Calculated properties

Within r2SCAN, a neutral In-on-Co antisite in InCo4Se8 [F-43m, No. 216] (26-atom host supercell) is found to have a density of states N(E) averaged over approximately EF ± 0.4 eV of 0.545 states/eV per atom.

Substitutional Fe on the Ru site in RuPdF6 [R-3, No. 148] (on 1 of 4 sublattice sites) was studied in r2SCAN (remark: doubtful), where its density of states N(E) averaged over approximately EF ± 0.4 eV equals 0.194 states/eV per atom, its DOS spin polarization near EF equals -95.32 % and its net magnetic moment of the simulation cell (spin only) equals 4 μB.

Within HSE06, substitutional Ni on the Ag site (next to 6 Al and 3 Y) in AlAgY [P31m, No. 157] (on 1 of 9 sublattice sites) is found to have a density of states N(E) averaged over approximately EF ± 0.4 eV of 0.480 states/eV per atom.

A neutral P-on-Te antisite (site 2 of 2) in SnY4PTe2 [P2/m, No. 10] (32-atom host supercell) was studied in r2SCAN, where its density of states N(E) averaged over approximately EF ± 0.4 eV equals 0.269 states/eV per atom.

Mg6Ir2Ag [P-3m1] was studied in rev-vdW-DF2, where its density of states N(E) averaged over approximately EF ± 0.4 eV equals 0.382 states/eV per atom.

Within r2SCAN, ordered Sn0.1875Ge0.8125 [Cm, No. 8] is found to have a density of states N(E) averaged over approximately EF ± 0.4 eV of 0.097 states/eV per atom.

A neutral Rh vacancy (6-fold site) in Rh7Lu4Ge6 [Im-3m, No. 229] (34-atom host supercell) was studied in HSE06, where its density of states N(E) averaged over approximately EF ± 0.4 eV equals 0.393 states/eV per atom.

Within r2SCAN, substitutional Cd on the Ca site in PtCaSiGe2 [I4mm, No. 107] (on 1 of 5 sublattice sites) is found to have a density of states N(E) averaged over approximately EF ± 0.4 eV of 0.303 states/eV per atom.

Within r2SCAN, Ga3Pd2Ca [P6/mmm, No. 191] is found to have a density of states N(E) averaged over approximately EF ± 0.4 eV of 0.406 states/eV per atom.

Within LDA, Ni2B [I4/mcm, No. 140] is found to have a density of states N(E) averaged over approximately EF ± 0.4 eV of 0.639 states/eV per atom.

Within PBEsol, Co7Hf4Ge6 [Im-3m, No. 229] is found to have a density of states N(E) averaged over approximately EF ± 0.4 eV of 0.512 states/eV per atom.

Within r2SCAN, substitutional Zr on the Hf site in Ti3Nb2Hf2C7 [R-3m, No. 166] (dopant: Zr, 25%) is found to have a density of states N(E) averaged over approximately EF ± 0.4 eV of 0.202 states/eV per atom.

A neutral Rh vacancy in Al12RhRu [Amm2, No. 38] (56-atom host supercell) was studied in HSE03, where its density of states N(E) averaged over approximately EF ± 0.4 eV equals 0.292 states/eV per atom.

Within PBEsol, substitutional Si on the Sn site in SnGe11 [R3, No. 146] (on 1 of 4 sublattice sites) is found to have a density of states N(E) averaged over approximately EF ± 0.4 eV of 0.083 states/eV per atom.

Within HSE03, InGd [R-3m, No. 166] is found to have a density of states N(E) averaged over approximately EF ± 0.4 eV of 0.578 states/eV per atom, a DOS spin polarization near EF of 18.25 % and a largest on-site spin moment of 7.201 μB.

Within r2SCAN+rVV10, a neutral Ni vacancy in NiCaSi3 [I4mm, No. 107] (25-atom host supercell) is found to have a density of states N(E) averaged over approximately EF ± 0.4 eV of 0.284 states/eV per atom.

A neutral O vacancy (3-fold site) in WYO4 [C2/c, No. 15] (24-atom host supercell) was studied in BLYP (remark: doubtful: the average over energy may be far from the value at the Fermi level itself, and can even change the other way), where its density of states N(E) averaged over approximately EF ± 0.4 eV equals 0.270 states/eV per atom.

Substitutional Ta on the Nb site in NiMoNb2 [P4/mmm, No. 123] (on 1 of 16 sublattice sites) was studied in SCAN+rVV10, where its density of states N(E) averaged over approximately EF ± 0.4 eV equals 0.798 states/eV per atom.

As substituting for Si in Sc2SiTe [R-3m] (1 in 7) was studied in HSE12, where its density of states N(E) averaged over approximately EF ± 0.4 eV equals 0.131 states/eV per atom.

Within PBEsol, Al12Nb3Ti [Im-3m, No. 229] is found to have a density of states N(E) averaged over approximately EF ± 0.4 eV of 0.568 states/eV per atom and a mixing energy relative to TiAl3 and NbAl3 in the Pm-3m structure of -0.082 meV atom⁻¹.

Within r2SCAN, substitutional Li on the Au site (6-fold site) in Au4PdY [R3m, No. 160] (on 1 of 16 sublattice sites) is found to have a density of states N(E) averaged over approximately EF ± 0.4 eV of 0.382 states/eV per atom.

Within r2SCAN-L, a neutral Sr-on-Ca antisite in Ca2Sr3Sb3 [P63/mcm, No. 193] (32-atom host supercell) is found to have a density of states N(E) averaged over approximately EF ± 0.4 eV of 0.292 states/eV per atom.

Substitutional P on the Te site (site 1 of 2) in Pd13Te3 [Fd-3m, No. 227] (on 1 of 6 sublattice sites) was studied in r2SCAN, where its density of states N(E) averaged over approximately EF ± 0.4 eV equals 0.559 states/eV per atom.

Substitutional Ag on the Au site in CuAu I (on 1 of 16 sublattice sites) was studied in r2SCAN, where its density of states N(E) averaged over approximately EF ± 0.4 eV equals 0.262 states/eV per atom.